Computed values

CrO₅As in #9 was studied in r2SCAN, where its density equals 3.45 g cm⁻³ and its cohesion energy equals 4.47 eV/atom.
Ti₃Mn₄Li₉O₁₆ in #146 (transition: Curie) was studied in r2SCAN fit to orders, Monte Carlo, where its Curie point from a fit to magnetic orderings equals 406 K.
Within r2SCAN+rVV10, BI3 in P63/m is found to have a formation enthalpy of -0.07 eV/atom. Measurements on it find a formation enthalpy of -11.3 kcal/mol, or -0.123 eV/atom (hydrolysis solution calorimetry).
Within r2SCAN, Ru₄SrO₈ in #87 is found to have an average volume per atom of 10.8 Å^3/atom.
Within r2SCAN, Ga₃Tb₅ in #140 is found to have an average volume per atom of 25.8 Å^3/atom.
potassium perchlorate in #180 was studied in r2SCAN, where its electronic part of the relative permittivity at the r²SCAN level equals 1.86.
Within HSEsol, Cs₂GeI₂Cl₂ in #42 is found to have a computed smallest direct band-gap energy Eg,dir of 2.94 eV, a computed band gap including spin-orbit coupling of 2.87 eV, a density of 4.00 g cm⁻³ and an energy above the convex hull of competing phases of -14 meV/atom.
Within HSE06, NbSCl₃ in #13 is found to have a computed smallest direct band-gap energy Eg,dir of 2.06 eV.
Co₂RbF₆ in #129 was studied in r2SCAN+U, where its formation enthalpy equals -2.41 eV/atom.
Within r2SCAN+U, CrInF₃ in #140 is found to have an average volume per atom of 15.3 Å^3/atom.
FeCoF₆ in #102 was studied in r2SCAN+U, where its formation enthalpy equals -2.34 eV/atom.
KCrF3 in I4/mcm (element: Cr) was studied in r2SCAN+U+V (U and V by linear response), where its maximum local magnetic moment (r2SCAN+U+V) equals 3.14 μB.
Within HSE06, KMn2H5 in P-62m is found to have a mean altermagnetic spin-splitting energy calculated with the HSE06 hybrid functional of 0.000 eV.
UPbBa₂O₆ in #225 was studied in r2SCAN, where its average volume per atom equals 18.0 Å^3/atom.
Bi₂Au₃Rb₃ in #166 was studied in r2SCAN, where its average volume per atom equals 34.6 Å^3/atom.
Within r2SCAN+rVV10, Ba2NiF6 in I4/mmm is found to have a computed smallest direct band-gap energy Eg,dir of 3.28 eV.
Mo₂NiK₂O₈ in #64 was studied in r2SCAN+U, where its net magnetization equals 0.00 μ_B/atom.
SnMnCs₂S₄ in #82 was studied in PBE, where its average volume per atom equals 32.2 Å^3/atom.
Within PBE, TiGdC₂ in #166 is found to have a density of 7.23 g cm⁻³, an energy above the convex hull of competing phases of 328 meV/atom, a cohesion energy of 6.40 eV/atom and an electronic density of states at the Fermi level N(EF) of 0.50 per eV per atom.
TaSiSb in #129 was studied in r2SCAN, where its average volume per atom equals 18.2 Å^3/atom.
Within r2SCAN, ScZrP2 in R-3m is found to have a formation enthalpy of -1.63 eV/atom.
Within HSE06 with spin-orbit coupling, Bi₃O₄HF₂ in #1 is found to have a valley splitting at the valence band maximum (HSE06) of 73 meV and a HSE06 lowest direct band gap minus fundamental band gap, both including spin–orbit coupling of 0.11 eV.
Within r2SCAN, ThFe4As12 in Im-3 is found to have an average volume per atom of 16.7 Å^3/atom.
Within r2SCAN, Pa4UOs3 in Im-3m is found to have a density of 17.66 g cm⁻³, an energy above the convex hull of competing phases of 236 meV/atom, a cohesion energy of 7.05 eV/atom and an electronic density of states at the Fermi level N(EF) of 1.44 per eV per atom.